Calculated properties

Task: estimate the r²SCAN+rVV10 result for the reaction O-H* + MoCp2H2 → O-MoH(C5H5)2* + H2 (MoCp2H2 = bis(cyclopentadienyl)dihydridomolybdenum) on SiOCH model surface of methylated a-SiO2 (2.8 Si-CH3/nm², 1.4 OH/nm²) (1.45 nm² cell) (remark: one patch of a glass that a learned potential made; the slab may have a lower form).
Answer: q_Bader of the reacting O atom at the transition state -1.56 e and q_Bader of the reacting Mo atom at the transition state 1.47 e